Computed values

Q: What does r²SCAN give for rhombohedral Ga4CdAs4Se (R3m, rhombohedral)?
A: The formation energy is -0.49 eV per atom.

Q: What does vdW-DF-C09 give for monoclinic CI3F3Si (C2/m, monoclinic) (remark: doubtful: it includes the strain energy of another functional's geometry)?
A: The formation energy is -1.16 eV per atom.

Task: estimate the HSE result for orthorhombic Pb3ZnO4 (Amm2, orthorhombic).
Answer: formation energy -0.90 eV per atom

Q: What does GGA-PBEsol give for tetragonal Cu3GeO4 (I-42m, tetragonal)?
A: The formation energy is -0.82 eV per atom.

Q: What does r²SCAN give for hexagonal Cd3Au2Y3 (P-62m, hexagonal)?
A: The formation energy is -0.66 eV per atom.

Q: What does r²SCAN+D3(BJ) give for In2Al3As3Sb2 (Imm2) (remark: doubtful: it includes the strain energy of another functional's geometry)?
A: The formation energy is -0.35 eV per atom.

Q: What does GGA-PBEsol give for hexagonal AuTa4C2As (P-6m2, hexagonal)?
A: The formation energy is -0.57 eV per atom.

Q: What does r²SCAN give for tetragonal CrBaS2 (P4/nmm, tetragonal)?
A: The formation energy is -1.66 eV per atom.

Task: estimate the r²SCAN result for orthorhombic Al2ZnCu3 (Immm, orthorhombic).
Answer: formation energy -0.19 eV per atom

Task: estimate the RPA@PBEsol result for trigonal AlFe2 (P-3m1, trigonal) (remark: doubtful: it includes the strain energy of another functional's geometry).
Answer: formation energy -0.22 eV per atom

Task: estimate the GGA-PBEsol result for tetragonal InZnY2 (P4/mmm, tetragonal).
Answer: formation energy -0.48 eV per atom

Task: estimate the GGA-PBEsol result for orthorhombic Ga2Pt4ZrMg (Amm2, orthorhombic).
Answer: formation energy -0.82 eV per atom

Task: estimate the SevenNet-0+D3(BJ) (machine-learned potential) result for monoclinic ordered SbSe1.5S0.5 (Cm, monoclinic).
Answer: formation energy -0.27 eV per atom

Q: What does LDA give for tetragonal ordered CaHf0.5Ti0.5O3 (P4/mbm, tetragonal) (remark: doubtful: it includes the strain energy of another functional's geometry)?
A: The formation energy is -3.57 eV per atom.

Q: What does r²SCAN give for rhombohedral Ni3IrTa3Si5 (R3m, rhombohedral) (remark: doubtful: it includes the strain energy of another functional's geometry)?
A: The formation energy is -0.33 eV per atom.

Task: estimate the r²SCAN result for V2FePt9 (P4/mmm).
Answer: formation energy -0.45 eV per atom

Task: estimate the r²SCAN result for tetragonal PbTl2F2I4 (I4/mmm, tetragonal).
Answer: formation energy -1.08 eV per atom

Q: What does r²SCAN give for InAlTe2 (I4/mcm) (started as I4/mcm)?
A: The formation energy is -0.47 eV per atom.

Q: What does r²SCAN give for tetragonal SnCo4Sc5 (P4/mmm, tetragonal) (remark: doubtful: it relaxed to a cell whose proportions differ from the given one's by over 8%)?
A: The formation energy is -0.39 eV per atom.

Q: What does r²SCAN give for tetragonal AuMoZr2 (P4/mmm, tetragonal)?
A: The formation energy is -0.38 eV per atom.

Task: estimate the GGA-PBEsol result for rhombohedral TiZnCl6 (R-3, rhombohedral).
Answer: formation energy -1.36 eV per atom

Task: estimate the PET-OMat-S (machine-learned potential) result for orthorhombic Y4As3Bi (Cmmm, orthorhombic).
Answer: formation energy -1.35 eV per atom

Q: What does PET-MAD-S 1.6 (machine-learned potential) give for monoclinic InAlMgS2Te2 (C2, monoclinic)?
A: The formation energy is -0.94 eV per atom.

Q: What does optPBE-vdW give for rhombohedral La3Te4 (R-3m, rhombohedral)?
A: The formation energy is -1.54 eV per atom.